DFT results

[ωB97M-V//r2SCAN+rVV10] β-Si3N4(0001) with mixed NH2 (6.0 per nm²) and NH (6.0 per nm²) termination, reaction N-H* + N-SiH2(NEt2)* → (N)2SiH2* + HNEt2 (later ligand exchange; following N-H* + SiH2(NEt2)2 → N-SiH2(NEt2)* + HNEt2; the grafted Si is bonded to one NH of the surface), slab model with a 1.50 nm² lateral cell (remark: not checked against measurements): reaction energy with products at infinite separation = 0.66 eV, reaction energy, final state = products on the surface before desorption = 0.24 eV, E_des (product) = 0.42 eV
[r2SCAN+rVV10] bare Cu(111) slab, reaction [C2H5O]* + HfCl4 → Cl* + [C2H5O]HfCl3 at a full inhibitor layer of ethanol (bound by EtOH → C2H5O* + ½ H2; 4.7 per nm²), 1.48 nm² of surface per supercell (remark: not checked against measurements): ΔE_rxn (separated reactants → adsorbed products) = -1.65 eV, ΔE, separated reactants → separated products = -0.91 eV
[RPBE//rev-vdW-DF2] reaction CH2CHC* → CH2* + CHC* on Co/Si-terminated CoSi(100) precovered with 9.4 SiCl per nm², slab area 1.17 × 10⁻¹⁴ cm² per cell (remark: not checked against measurements; the layer rearranges into a higher form than its reference, and a lower one may exist): ΔrE for separately adsorbed species = -0.12 eV
[optB88-vdW//r2SCAN+rVV10] a-HfO2 slab with 6.7 surface OH per nm², reaction [C4H10O3Si]H* + HfCp(NMe2)3 → [C4H10O3Si]Hf(C5H5)(NMe2)2* + HNMe2 (HfCp(NMe2)3 = (cyclopentadienyl)tris(dimethylamido)hafnium) at a full inhibitor layer of butyltrihydroxysilane (bound by Si(nBu)(OH)3 + OH* → SiC4H11O3* + H2O; 4.2 per nm²), 1.19 nm² of surface per supercell (remark: not checked against measurements; one patch of a glass that a learned potential made; the reference layer relaxed to a lower form; the separated products may be too high): ΔE, separated reactants → separated products = -0.82 eV
[optB88-vdW//rev-vdW-DF2] the reaction AlHI2* → AlHI* + I* on Al-terminated θ-CuAl2(001) (remark: this method puts whole depositions too far uphill): ΔrE for separately adsorbed species = 0.09 eV
[r2SCAN+rVV10//rev-vdW-DF2] SiH2F* ⟶ SiHF* + H* at the Si-terminated (011) facet of PtSi (lattice constants b < a < c) (remark: not checked against measurements): ΔrE for separately adsorbed species = -0.41 eV
[r2SCAN+rVV10//rev-vdW-DF2] adsorbed Ta(CH3)3Cl2 + adsorbed H → adsorbed Ta(CH3)3Cl + adsorbed HCl on Si-terminated TaSi2(10-12) (remark: this method puts whole depositions too far uphill): ΔrE for separately adsorbed species = 1.45 eV
[RPBE//rev-vdW-DF2] RuO2(ads) → RuO(ads) + O(ads) on the Ru(0001) surface (remark: this method puts whole depositions too far uphill): ΔrE for separately adsorbed species = -0.72 eV